Computed values

DFT (PBEsol) run on β-Si3N4 (P63/m), Rh on Si's site, charge +1 (remark: its small supercell probably lowers the symmetry) finished: shortest Rh–N interatomic distance = 1.81 angstrom, k_stretch(Rh–N) for the nearest N = 24.5 eV/Å², interatomic distance r(Rh–N) to the 2nd through 3rd closest N atoms = 1.91 angstrom, Rh–N stretching force constant for the 2nd to 3rd nearest N atoms = 15.4 eV/Å², distance between Rh and its 4th closest N neighbour = 1.95 angstrom, bond-stretching force constant k between Rh and its 4th closest N atom = 11.6 eV/Å²